Computed values

DFT (r2SCAN) gives MgCaSrAs2 in Cmc21, no. 36 a n_a of 2.786, a refractive index for light polarized along the b axis of 2.771 and a refractive index n_c (E ∥ c) of 2.782.

DFT (r2SCAN) predicts that ZrCu4Se4 in I-42m, no. 121 has an ordinary refractive index of 2.933 and a refractive index n_c (E ∥ c) of 2.947.